Calculated properties

We ran GGA-PBEsol on orthorhombic La3YBi4 (Cmmm, no. 65) and found that its lowest optical phonon frequency at Γ (imaginary shown as negative) is 46.56 cm⁻¹.
We ran MACE-MPA-0 (machine-learned potential) on cubic WMo2Cr (F-43m, no. 216) (ε_biax = -0.75% in the (001) plane) and found that its lowest optical phonon frequency at Γ (imaginary shown as negative) is 179.7 cm⁻¹.
We ran GFN1-xTB (tight binding) on orthorhombic BN (Fmm2, no. 42) (+3.6% [001]/[010] shear strain) and found that its lowest optical phonon frequency at Γ (imaginary shown as negative) is 636.0 cm⁻¹.
We ran GGA-PBEsol on Ca2Cu2SiGe (P-6m2) (on the lattice of Ca2Zn2SiGe) and found that its lowest optical phonon frequency at Γ (imaginary shown as negative) is 82.99 cm⁻¹.